Simulation summary

MgPd2Zn (I4/mmm), neutral Mg vacancy, 32-atom cell; HISS; electronic density of states near the Fermi level (within about 0.4 eV) 0.195 states/eV per atom
Au2Ag8In (C2/m), (001) surface, 12.5 Å film; r2SCAN; E_vac − EF 4.20 eV